When the neutral Se vacancy in HgCu₂Se₃ (Cc) (at the Se-rich extreme) is calculated with r2SCAN+rVV10, the energy of formation is 1.0 eV.
We ran r2SCAN on SrCaYRuO6 (P21) and found that its computed E_gap is 1.2 eV.
When Zn incorporated on the P sublattice in LaP₇ (P2₁/c) is calculated with the study of a defect (r2SCAN, against HSE06's band edges), the E_form (mid-gap Fermi level, growth conditions favoring the defect) is 2.15 eV.
When CaSnF6 (R-3) is calculated with r2SCAN+rVV10, the density is 3.80 g cm⁻³, the energy above the convex hull of competing phases is -71 meV atom⁻¹ and the atomization energy per atom is 4.69 eV per atom.
When Sn₄PbCa₇Se₁₆ (C2/m) is calculated with HSEsol, the magnetization M is 0.0 μB/atom.
When a (201̄)-oriented Zr₂HfN₂ surface (C2/m) is calculated with r2SCAN, the work function is 3.0 eV.
We ran r2SCAN on Ti3Ru (Immm) and found that its atomic volume is 16 Å^3/atom.
When AgY₄Se₃ (Cmmm) is calculated with r2SCAN+rVV10, the shear modulus G is 34 GPa and the modulus of elasticity in tension is 88 GPa.
When a (101̄3)-oriented Ni₃Zr₂Si surface (P6₃/mmc) (spin polarization neglected) is calculated with PBEsol, the surface energy γ is 2.3 J/m^2.
We ran HSE06 on Cd₆SiTe₈ (F4̄3m) and found that its computed minimum direct energy gap is 0.86 eV.
We ran r2SCAN on a (120)-oriented W₂Rb₃N₅ surface (I4₁) and found that its surface energy γ is 1.0 J/m^2.
We ran r2SCAN on IrCaF₆ (R3̄) and found that its atomic volume is 15 Å^3/atom.
We ran r2SCAN on DyMgPd (P-62m) and found that its atomic volume is 21 Å^3/atom.
We ran r2SCAN on Ga₃Cu₂Sm₃ (Cmcm) and found that its atomic volume is 21 Å^3/atom.
When 3R-NbS2 (R3m) is calculated with r2SCAN+D4, the shear modulus G is 29 GPa and the modulus of elasticity in tension is 72 GPa.
We ran HSE06 on Bi₂CaTe₄ (R3̄m) and found that its computed E_gap is 1.2 eV.
We ran r2SCAN on Pb₂TiZr₃N₂ (P3m1) and found that its atomic volume is 17 Å^3/atom.
When a (001)-oriented V₂MnK₃O₈ surface (C2/m) (on: anion, u: Mn 1) is calculated with r2SCAN+U with 1 eV on Mn, the anion-site hydrogen adsorption energy ΔE_ads is -0.77 eV.
We ran r2SCAN on Ga₂Mn₅Si (Cmcm) and found that its atomic volume is 14 Å^3/atom.
We ran r2SCAN on CuPN₂ (I4̄2d) and found that its E_f is -0.3 eV per atom.
When Hf₂N (dihafnium nitride) (P4₂/mnm) is calculated with r2SCAN, the magnetization M is 0.0 μB/atom.
We ran r2SCAN+rVV10 on a (311̄)-oriented Y₂C₂Te surface (C2/c) and found that its work function is 3.2 eV.
We ran r2SCAN on a dilute O solute in YTaN2 (Pnma) and found that its enthalpy of solution of O substituting for N is -4.30 eV, its N-site substitutional solution enthalpy of O at solute saturation is 1.09 eV and its volume change per O atom substituting for N is -0.9 Å³.
We ran PBEsol on Ir₂NiLa₃ (Pnma) and found that its E_f is -0.5 eV per atom.